Simulation summary

DFT-r2SCAN run on Pt12La (space group I4/mmm, no. 139) finished: E_f = -0.29 eV/atom
r²SCAN+rVV10 run on B5As3S3 (230) surface (space group Pna2_1, no. 33) finished: surface formation energy = 1.08 J m-2